Simulation summary

Task: estimate the transition-state theory on ωB97M-V//r2SCAN+rVV10 result for the reaction PH3 → PH2* + H* on a-HfO<sub>2</sub> with a surface OH coverage of 6.7 per nm² (lateral cell area 1.19 nm², under 10 Pa of gas) (remark: r2SCAN+rVV10 missed its lab check on sticking probabilities; a lower path may exist; one patch of a glass that a learned potential made; other bonds change too; the product can fall back, so it assumes a further step that takes 1 s; with estimated vibrations).
Answer: log10 of the net rate per site in s⁻¹ at 150 °C, ignoring competing reactions -27.0, log10 of the net rate per site in s⁻¹ at 250 °C, ignoring competing reactions -24.1, log10 of the net rate per site in s⁻¹ at 350 °C, ignoring competing reactions -22.1 and log10 of the net rate per site in s⁻¹ at 450 °C, ignoring competing reactions -20.7

Task: estimate the PBEsol on rescaled r2SCAN geometries result for a free-standing 1.41 nm thick (10-10) film of Ru (P63/mmc) (12 atomic layers, both faces Ru-terminated and cut 0.78 Å above the next layer) (remark: functionals differ widely on its moments).
Answer: largest local magnetic moment on any atom 0.18 Bohr magnetons, minimum atomic magnetic moment m<sub>min</sub> (negative when opposite to the largest moment) 0.00 Bohr magnetons and sum of local magnetic moments per 12-atom cell 0.50 Bohr magnetons